First-principles data

1. MoOCl3 on CO-precovered Mo(110) (10.7 CO/nm²), periodic surface cell of 1.12 square nanometres: rev-vdW-DF2 (remark: an adsorbed state may be short-lived; it may split as it lands) d_min(Mo_ads-Mo_surf) 2.76 angstrom, shortest adsorbate-to-substrate Cl–Mo bond distance 2.49 angstrom, shortest adsorbate-to-substrate O–Mo bond distance 2.01 angstrom, d_max(Mo-Cl) within the adsorbate 2.49 angstrom, molybdenum–oxygen bond length in the adsorbate 1.93 angstrom